O on Ir(111) exposed to 1 L O₂ at 400 K / kinetic Monte Carlo on PET-MAD (a learned potential) / oxygen coverage: 0.27 ML
oxygen on Ru(0001), after 4 L of O2 at 400 K / kinetic Monte Carlo on PET-MAD (a learned potential) / oxygen coverage: 0.56 ML